With r2SCAN+rVV10, we obtain for the reaction B(CH3)3(g) → B(CH3)2* + CH3* (dissociative adsorption) at two bonded surface atoms (bare Si and bare Si) on otherwise H-covered Si(110) (1.25 nm² cell) (remark: this method missed its lab check on barriers) a transition-state energy relative to the adsorbed state of 0.22 eV, an energy of the transition state above the separated reactants of -0.11 eV, a reverse barrier height Eb,rev of 1.86 eV and an Ea,overall (largest energy increase from any state to a later one) of 0.22 eV. Calculations on the etch step CH3F(g) → CH3 (on 1 O) + F (on 1 Mg) (CH3F breaking its C-F bond) on bare MgO(100) (1.41 nm² cell) with RPBE//r2SCAN+rVV10 (remark: not checked against measurements) yield an intrinsic activation barrier (referenced to the adsorbed reactants) of 2.20 eV, a ΔETS vs. isolated reactants of 2.26 eV, a back-reaction barrier of 2.04 eV and an overall activation barrier ΔE‡ (largest uphill difference between any state and a subsequent one) of 2.26 eV. Calculations on the reaction toluidine → C7H8N* + H* (by N-H scission, opening one of the surface's Si-O bonds; toluidine = p-toluidine) on methyl-terminated amorphous SiO2 with residual OH (2.8 Si-CH3 and 1.4 OH per nm²), a model of SiOCH (in-plane cell area 1.45 nm²) with optB88-vdW//r2SCAN+rVV10 (remark: r2SCAN+rVV10 missed its lab check on barriers; one patch of a glass that a learned potential made; the slab may have a lower form) yield a ΔE‡ (from the adsorbed state) of 1.91 eV and a saddle-point energy relative to the isolated reactants of 0.64 eV. With rev-vdW-DF2//r2SCAN+rVV10, we obtain for the reaction SiH2Cl* + H* → SiH2* + HCl(g) (elimination from an adsorbed fragment; the group's Cl leaves with the other site's H) at two bonded surface atoms (Ge-SiH2Cl and Ge-H) on otherwise H-terminated Si(110) (in-plane supercell area 1.25 nm²) (remark: not checked against measurements; no saddle was found; the path's product lies well above the lowest) a forward activation energy of 2.47 eV. Calculations on the reaction Si-N + NH3 → Si-NH2 + H-N of one molecule with one Si-N bond in a-Hf2Si2O5N2 (mean value for 3 representative bonds) with rev-vdW-DF2 on r2SCAN+rVV10 geometries (remark: barely checked against measurements; a learned potential made the glass; probably about 0.2 eV too low, to judge by coupled cluster on molecules; the search is unsure in glasses with a metal; at some sites the attacked bond doesn't fully break; at some sites a higher saddle may lie on the way; at some sites it includes the molecule's move from another atom, where it may react more easily) yield an activation energy relative to the molecule's lowest-energy state next to the bond of 2.96 eV. With ωB97M-V//r2SCAN+rVV10, we obtain for the reaction N-H* + N-SiH2I* → (N)2SiH2* + HI (later ligand exchange; following N-H* + SiH2I2 → N-SiH2I* + HI; the grafted Si is bonded to one NH of the surface) on β-Si3N4(0001) with 6.0 NH2 and 6.0 NH per nm² (1.50 nm² cell) (remark: r2SCAN+rVV10 missed its lab check on barriers) a forward activation energy of 0.66 eV, a reverse activation energy from the adsorbed products of 0.68 eV and an effective energy barrier including the desorption step (largest climb from any state to any later state) of 0.97 eV. Calculations on the reaction Hf-O + H2O → Hf-OH + H-O of one molecule with one Hf-O bond in amorphous HfO2 (at the bond with the lowest transition state found) with r2SCAN+rVV10 (remark: barely checked against measurements; a learned potential made the glass; probably about 0.2 eV too low, to judge by coupled cluster on molecules; the search is unsure in glasses with a metal; the molecule may have easier ways to react; the attacked bond doesn't fully break) yield an activation energy relative to the molecule's lowest-energy state next to the bond of 0.21 eV. With rev-vdW-DF2//r2SCAN+rVV10, we obtain for the reaction MoO2Cl2 → MoO2Cl* + Cl* on bare (111) face of copper (in-plane cell area 0.88 nm²) (remark: r2SCAN+rVV10 missed its lab check on barriers) a ΔE‡ (from the adsorbed state) of 0.12 eV and a saddle-point energy relative to the isolated reactants of -0.75 eV. Calculations on the reaction OH* + BuCCH → C6H9* + H2O (BuCCH = 1-hexyne) on amorphous Al2O3 surface with an OH density of 7.2 nm⁻² (in-plane cell area 1.11 nm²) with r2SCAN+rVV10 (remark: this method missed its lab check on barriers; includes a surface proton's move; one patch of a glass that a learned potential made; the slab has a lower form) yield a ΔE‡ (from the adsorbed state) of 1.17 eV. With RPBE//r2SCAN+rVV10, we obtain for the reaction Mo(C6H6)2 → C12H11Mo* + H* (by C-H scission) on bare (110) face of molybdenum (in-plane cell area 1.12 nm²) (remark: r2SCAN+rVV10 missed its lab check on barriers; crowded by its periodic images; the adsorbed molecule has a nearly broken bond) a ΔE‡ (from the adsorbed state) of 0.73 eV. With r2SCAN+rVV10, we obtain for the reaction BH3(g) → BH2* + H* (dissociative adsorption) at the two atoms of one dimer (bare Si and bare Si) on clean silicon (001) 2×1 surface with one arsenic atom just beneath the site (in-plane supercell area 2.36 nm²) (remark: this method missed its lab check on barriers) a transition-state energy relative to the adsorbed state of 0.15 eV, an energy of the transition state above the separated reactants of -1.90 eV and a reverse barrier height Eb,rev of 0.05 eV. Calculations on the reaction C4H12NSi* + H2O → C4H13NSi + OH* at a full inhibitor layer of bis(dimethylamino)dimethylsilane (bound by SiMe2(NMe2)2 → SiC4H12N* + C2H6N*; 1.3 per nm²) on bare (110) face of tungsten (in-plane cell area 1.48 nm²) with optB88-vdW//r2SCAN+rVV10 (remark: r2SCAN+rVV10 missed its lab check on layers' densities and losses; the products lie above the transition state) yield a ΔE‡ (from the adsorbed state) of 0.26 eV and a saddle-point energy relative to the isolated reactants of 0.07 eV. Calculations on the reaction Si-Si + H2O → Si-OH + H-Si of one molecule with one Si-Si bond in non-crystalline SiOₓ of composition x = 1.5 (Si44O66 cell) (via the lowest-energy TS located among the bonds studied) with PBE0-D3(BJ) on r2SCAN+rVV10 geometries (remark: barely checked against measurements; the glass is a bond-switching model; probably about 0.2 eV too low, to judge by coupled cluster on molecules) yield an activation energy relative to the molecule's lowest-energy state next to the bond of 1.46 eV. Calculations on the reaction O-H* + RuCpEt(CO)2 → O-Ru(C5H5)(CO)2* + C2H6 (RuCpEt(CO)2 = dicarbonyl(cyclopentadienyl)(ethyl)ruthenium) on TiN(111) covered by a complete O layer continuing the N sublattice, with H on one third of the O atoms (in-plane cell area 0.93 nm²) with r2SCAN+rVV10 (remark: this method missed its lab check on barriers) yield a ΔE‡ (from the adsorbed state) of 2.65 eV and a saddle-point energy relative to the isolated reactants of 1.68 eV. Calculations on the reaction SiHCl3(g) → SiHCl2* + Cl* (dissociative adsorption; SiHCl2 goes to the C atom and Cl to the Si atom) at an atom of a step's edge and a top atom bonded to it (bare Si and bare C) on 4H-SiC(000-1) with bilayer-height steps and H termination away from the reaction site (in-plane supercell area 2.62 nm²) with r2SCAN+rVV10 (remark: this method missed its lab check on barriers) yield a transition-state energy relative to the adsorbed state of 0.01 eV, an energy of the transition state above the separated reactants of -0.46 eV, a reverse barrier height Eb,rev of 2.92 eV and an Ea,overall (largest energy increase from any state to a later one) of 0.01 eV. With rev-vdW-DF2//r2SCAN+rVV10, we obtain for the etch step *Ti + *OH + HBr(g) → *Ti-Br + H2O(g) (HBr turning OH into H2O) on hydroxylated anatase TiO2(001), with 4.7 terminal OH per nm² (1.28 nm² slab cell) (remark: not checked against measurements; a barrierless path may exist; a higher saddle may lie on the way; the saddle covers only a later part of the step) a ΔE‡ relative to the initial state of 0.37 eV and a ΔETS (relative to the separated reactants) of -0.18 eV. With r2SCAN+rVV10, we obtain for the reaction Ge2H6(g) → GeH3* + GeH3* (dissociative adsorption) at the two atoms of one dimer (bare Si and bare Si) on otherwise hydrogen-terminated silicon (001)-(2×1) with one gallium atom just below the adsorption site (in-plane supercell area 2.36 nm²) (remark: this method missed its lab check on barriers) a transition-state energy relative to the adsorbed state of 0.52 eV, an energy of the transition state above the separated reactants of 0.06 eV and an Ea,overall (largest energy increase from any state to a later one) of 0.52 eV. Calculations on the reaction C5HF6O2* + H2O → Hhfac + OH* at a full inhibitor layer of hexafluoroacetylacetone (enol) (bound by Hhfac → C5HO2F6* + ½ H2; 2.5 per nm²) on bare Ru(0001) (1.57 nm² cell) with r2SCAN+rVV10 (remark: this method missed its lab check on layers' densities and losses; includes a rearrangement of the surface) yield a ΔE‡ (from the adsorbed state) of 0.59 eV. With rev-vdW-DF2//r2SCAN+rVV10, we obtain for the reaction C2H5O* → C2H4O + H* at a full inhibitor layer of ethanol (bound by EtOH → C2H5O* + ½ H2; 4.2 per nm²) on bare (111) face of platinum (in-plane cell area 1.67 nm²) (remark: r2SCAN+rVV10 missed its lab check on layers' densities and losses; other bonds change too) a barrier height of 0.89 eV, a ΔE_rxn to the adsorbed products of 0.78 eV, a ΔE_rxn to the separated products of 1.46 eV and a desorption energy of the gaseous by-product of 0.68 eV. Calculations on the reaction BH3(g) → BH2* + H* (dissociative adsorption) at the two atoms of one dimer (bare Si and bare Si) on clean silicon (001) 2×1 surface with one tin atom just beneath the site (in-plane supercell area 2.36 nm²) with r2SCAN+rVV10 (remark: this method missed its lab check on barriers) yield a transition-state energy relative to the adsorbed state of 0.07 eV, an energy of the transition state above the separated reactants of -2.09 eV and a reverse barrier height Eb,rev of 0.04 eV. With HSE06-D3(BJ)//r2SCAN+rVV10, we obtain for the reaction CH4(g) → CH3* + H* (dissociative adsorption; CH3 goes to the Ga adatom and H to the N rest atom) at an adatom and the nearest rest atom (bare Ga and bare N) on clean GaN(000-1) 2x2, Ga adatom model (in-plane supercell area 1.05 nm²) (remark: r2SCAN+rVV10 missed its lab check on barriers) a transition-state energy relative to the adsorbed state of 0.98 eV, an energy of the transition state above the separated reactants of 0.74 eV, a reverse barrier height Eb,rev of 3.50 eV and an Ea,overall (largest energy increase from any state to a later one) of 0.98 eV. With RPBE//r2SCAN+rVV10, we obtain for the reaction O-Zr(C5H5)(NMe2)2* + H2O → O-Zr(C5H5)(NMe2)(OH)* + HNMe2 (co-reactant's ligand exchange; following O-H* + ZrCp(NMe2)3 → O-Zr(C5H5)(NMe2)2* + HNMe2; the grafted Zr is bonded to two O of the surface) on hydroxylated monoclinic ZrO2(-111) with 4.5 bridging OH/nm² (in-plane supercell area 1.33 nm²) (remark: r2SCAN+rVV10 missed its lab check on barriers; a higher saddle may lie on the way; the barrier may be largely the molecule's release from another site) a transition-state energy relative to the adsorbed state of 1.60 eV, an energy of the transition state above the separated reactants of 1.14 eV and a reverse activation energy from the adsorbed products of 1.00 eV. Calculations on the reaction OH* + aniline → NHPh* + H2O (surface group's replacement) on hydroxylated β-Ga2O3(010), with 5.8 terminal OH and 5.8 bridging OH per nm² (1.37 nm² cell) with r2SCAN+rVV10 (remark: not checked against measurements; a higher saddle may lie on the way; the barrier may be largely the molecule's release from another site) yield a transition-state energy relative to the adsorbed state of 1.04 eV, an energy of the transition state above the separated reactants of -0.31 eV, a reverse activation energy from the adsorbed products of 0.07 eV and an effective energy barrier including the desorption step (largest climb from any state to any later state) of 1.57 eV. Calculations on the reaction H2O(g) → OH* + H* (dissociative adsorption) at the two atoms of one dimer (bare Ge and bare Ge) on bare Ge(001)-2×1 surface (in-plane supercell area 2.56 nm²) with r2SCAN+rVV10 (remark: this method missed its lab check on barriers) yield a transition-state energy relative to the adsorbed state of 0.79 eV, an energy of the transition state above the separated reactants of 0.14 eV and a reverse barrier height Eb,rev of 1.41 eV. With rev-vdW-DF2//r2SCAN+rVV10, we obtain for the reaction Br* + H* → HBr(g) (recombinative desorption) at two bonded surface atoms (Ge-Br and Sn-H) on otherwise H-terminated Ge(110) (in-plane supercell area 1.36 nm²) (remark: r2SCAN+rVV10 missed its lab check on barriers) a forward activation energy of 1.40 eV, a reverse activation energy from the adsorbed products of 0.23 eV and an effective energy barrier including the desorption step (largest climb from any state to any later state) of 1.41 eV.